DFT results

r2SCAN meta-GGA predicts that Rh₃La₂Si₅ [No. 72] has a superconducting temperature at other mu star (0.10) of 4.9 K and a superconducting temperature at other mu star (0.16) of 2.3 K.

r2SCAN meta-GGA gives Ru₅NbSc₄ [No. 123] a superconducting temperature at other mu star (0.10) of 0.00 K and a superconducting temperature at other mu star (0.16) of 0.00 K.

r2SCAN meta-GGA gives Nb3Se2 [I4/mmm] a superconducting temperature at other mu star (0.10) of 0.80 K and a superconducting temperature at other mu star (0.16) of 0.11 K.

r2SCAN meta-GGA gives CuPtBa₂ [No. 160] a superconducting temperature at other mu star (0.10) of 0.13 K and a superconducting temperature at other mu star (0.16) of 0.00 K.

r2SCAN meta-GGA predicts that ZrCo2Si2 [I4/mmm] has a superconducting temperature at other mu star (0.10) of 0.00 K and a superconducting temperature at other mu star (0.16) of 0.00 K.

PBEsol + SOC gives PtB (platinum monoboride) [No. 164] a superconducting temperature at other mu star (0.10) of 0.00 K and a superconducting temperature at other mu star (0.16) of 0.00 K.

PBEsol + SOC predicts that Pt3Sn4 [R-3m] has a superconducting temperature at other mu star (0.10) of 0.78 K and a superconducting temperature at other mu star (0.16) of 0.20 K.

r2SCAN meta-GGA predicts that Al₅Au₂Sr [No. 71] has a superconducting temperature at other mu star (0.10) of 0.36 K and a superconducting temperature at other mu star (0.16) of 0.00 K.

r2SCAN meta-GGA predicts that Sc₃As₂S [No. 71] has a superconducting temperature at other mu star (0.10) of 0.00 K and a superconducting temperature at other mu star (0.16) of 0.00 K.

r2SCAN meta-GGA gives Bi₂AuPd [No. 164] a superconducting temperature at other mu star (0.10) of 1.3 K and a superconducting temperature at other mu star (0.16) of 0.46 K.

r2SCAN meta-GGA gives Au₂La [No. 191] a superconducting temperature at other mu star (0.10) of 1.7 K and a superconducting temperature at other mu star (0.16) of 0.78 K.

r2SCAN meta-GGA predicts that Rh₇Mg₄P₆ [No. 229] has a superconducting temperature at other mu star (0.10) of 0.51 K and a superconducting temperature at other mu star (0.16) of 0.00 K.